Calculated properties

amorphous Ga2O3, O atom (bonded to 3 Ga; 3.05 Å from the defect) at interstitial H (charge -1; as H on metal; nearest metals Ga at 1.5 Å, Ga at 2.6 Å, Ga at 3.4 Å, Ga at 3.4 Å and Ga at 3.5 Å)
functional: DFT (r2SCAN)
remark: not checked against measurements; a learned potential made the glass; usually not the lowest form at this charge; without the cell's charged background, about 0.2 eV higher per unit of positive charge; with the core hole its sign may differ
O 1s BE shift (initial state only) vs. mean O BE of the defect-free film: -0.48 eV
initial-state contribution to the O 1s binding energy shift, referenced to the same atom with no defect present: 0.25 eV

gas-phase reaction Mo(N(CH3)2)4 + cyclo[OSiH2OSiH2] → Mo(OSiH2OSiH2N(CH3)2)(N(CH3)2)3, second reactant: a molecular model of a siloxane ring of two Si; surface modeled: silica
functional: PW6B95-D3(BJ)//ωB97X-D3(BJ)
remark: not checked against measurements
enthalpy of reaction at 298 K: -129.3 kJ/mol

subsurface interstitial C under the Si-terminated MnP-type RhSi(011) surface, axes b < a < c, 1.3 C atoms/nm², most stable site 2.15 to 4.3 Å deep
functional: BEEF-vdW on rescaled rev-vdW-DF2 geometries
remark: the same calculation in rev-vdW-DF2 missed its lab check on pure metals; a whole plane shifted sideways, so it may depend on the slab's size
energy change on absorbing C from CH$_4$(g) and releasing 2 H$_2$(g) (negative if energetically favourable): 4.23 eV
energy referenced to carbon adsorbed on the surface: 1.32 eV

α-aluminium oxide, Ta interstitial defect, spin magnetic moments of 2 and 1 μB in charge states -1 and -2, respectively, metastable in charge state -1
functional: DD-r²SCAN
remark: one charge is never the lowest (negative U)
mass-weighted structural difference ΔQ = (Σ m$_i$ ΔR_i²)^½ between charge states -1 and -2: 2.04 amu^½ Å
maximum ionic displacement between the -1 and -2 charge states: 0.16 angstrom

bare Au(111), ordered monolayer of the amine C18H39N (R-NH2 → RNH2*, R = octadecyl), 5.49 molecules per nm², 2 per cell
functional: rev-vdW-DF2
remark: without the herringbone reconstruction; not every molecule is bonded to the surface
number of gauche defects in the chains: 0 per cell
mean number of surface anchoring bonds: 0.5 per molecule
d(N_mol–Au_surf): 2.36 angstrom

perovskite-phase KNbO$_3$, (111) film, 0% equibiaxial in-plane strain, Cm phase, pseudocubic axes labelled so that a ≤ b ≤ c
functional: DFT-PBEsol
remark: the same calculation in PBEsol on the r2SCAN+rVV10 structure missed its lab check; functionals give different space groups
optical relative permittivity parallel to a: 5.63
ε$_∞$ (E ∥ b): 5.54
c-axis electronic dielectric constant: 5.54

amorphous Ga-Zn oxide (Ga:Zn = 1:1), O atom (bonded to 2 Ga and 1 Zn; 2.64 Å from the defect) at an O vacancy (charge +2; the missing O was bonded to 2 Ga and 1 Zn; nearest metals Ga at 1.7 Å, Ga at 2.0 Å, Zn at 2.3 Å, Ga at 2.6 Å and Ga at 2.7 Å)
functional: HSE06 on r²SCAN geometries
remark: such values missed their lab check; a learned potential made the glass
¹⁷O quadrupolar coupling constant C_Q: 5.91 MHz

amorphous ternary oxide containing indium and gallium in a mole ratio of 1 to 2, O atom (bonded to 3 In and 1 Ga at 1.92 to 2.38 Å), sample 3, generated by quenching, no defect introduced
functional: HSE06 on r²SCAN geometries
remark: such values missed their lab check; a learned potential made the glass
¹⁷O quadrupolar coupling constant C_Q: -1.35 MHz

NH$_2$/H-terminated GaN(10-10) (one NH$_2$ on each surface Ga, one H on each surface N), band of the wag of NH2 bonded to Ga (one mode per cell) at the reacting site after the step N-H* + SiMe3(NMe2) → N-SiMe3* + HNMe2, cell area 1.0 nm²
functional: DFT-PBEsol
remark: not checked against measurements; another conformer than in r2SCAN+rVV10; the product may have lower forms; rough, from few k-points
sum of the two in-plane components of the infrared intensity per cell: 130 km/mol

thermal ALD of nickel on Ni(111) from (η3-allyl)(η5-cyclopentadienyl)nickel, then HI, then H$_2$, doses: 10 Pa for 2 s then 100 Pa for 10 s then 100 Pa for 10 s, with 5 s purges
functional: a mean-field microkinetic model on r²SCAN+rVV10//rev-vdW-DF2 (worse than guessing on published processes)
remark: this model missed its lab check; the model has no sink for the precursor's carbon, so any that stays limits growth; self-limited growth
net growth per cycle of nickel at a deposition temperature of 300 °C: 2.2 atoms/nm²

F diffusion along the coincidence interface of Cu(111) with N-terminated WC-type TaN(0001), matched at 4:3 surface cells, rotated by 30°, TaN strained by -0.6% and -0.6%
functional: DFT (r2SCAN)
remark: this method missed its lab check; an idealized interface; some host atoms leave their sites in the lowest form
migration activation energy E$_m$ of the F interstitial along [-101]: 0.15 eV
migration activation energy E$_m$ of the F interstitial along [1-21]: 0.15 eV

surface reaction SiI$_3$_ads → SiI$_2$_ads + I_ads on Ti$_5$Si$_3$(0001), Si/Ti termination
functional: rev-vdW-DF2
remark: not checked against measurements; the program warned about an electronic state
reaction energy with each species adsorbed separately: -1.45 eV